Calculations on CsK₃H₄O₄ (space group P1, triclinic) with RPA@r²SCAN (remark: doubtful: it includes the strain energy of another functional's geometry) yield an excess enthalpy over a mechanical mixture of Cmc21 CsHO and Cmc21 KHO of 24.97 meV atom⁻¹.
With PET-OMat-S (machine-learned potential), we obtain for In₃Al₄As₇ (space group R3m, rhombohedral) a softest optical mode frequency at q = 0 (negative if unstable) of 29.52 1/cm.
Calculations on Co₄ZrTaSi₄ (space group Cmmm, orthorhombic) (-1.6% biaxial strain in the (001) plane) with MS-B86bl yield a V/N of 13 A^3/atom.
With AM05, we obtain for Ca₆ZrS₈ (space group Fm3̄m, cubic) an enthalpy of formation of -2.0 eV per atom.
With DFT (r2SCAN), we obtain for MoNi₂Si₂ (space group P4/mbm, tetragonal) an enthalpy of formation of -0.4 eV per atom.
Calculations on cesium hexafluoroaurate (CsAuF₆) (space group R3̄, rhombohedral) (-3% biaxial strain in the (10-10) plane, other dimensions held) with GAM yield a mean clamped-ion dielectric constant of 2.665 and a n∞ (orientational average) of 1.633.
Calculations on Rb2CuF5 (space group P4/mmm) with hybrid DFT (HSE06) (remark: not the ground state) yield a calculated VBM–CBM gap of 2.3 eV.
Calculations on cubic Laves phase NbCo₂ (+1% uniaxial strain along [111]) with DFT (PBEsol) yield a softest optical mode frequency at q = 0 (negative if unstable) of -80.56 1/cm.
With DFT (r2SCAN), we obtain for RbAg₂H₂F (space group I4/mmm, tetragonal) an enthalpy of formation of -0.5 eV per atom.
With WC, we obtain for RuCuAl₂ (space group Fm3̄m, cubic) a V/N of 13 A^3/atom.
Calculations on Mg5ZnO6 (space group P4/mmm) (at 6 GPa) with PET-MAD-S 1.6 (machine-learned potential) yield an average κL at room temperature of 27.70 W/(m·K), a lattice thermal conductivity perpendicular to the c axis at room temperature of 31.24 W/(m·K), a phonon thermal conductivity along the c-axis at room temperature of 20.62 W/(m·K) and a directionally averaged lattice thermal conductivity at room temperature without isotope scattering of 29.95 W/(m·K).
With DFT (PBEsol), we obtain for TiNH (space group F4̄3m, cubic) a calculated Eg^dir of 0.432 eV.